First-principles data

Formula, Space group, System, Theory, Substitution energy [eV]
ZnGeO3, Pnma, "In substituting for Ge, 1 in 8", DFT (PBEsol), 2.5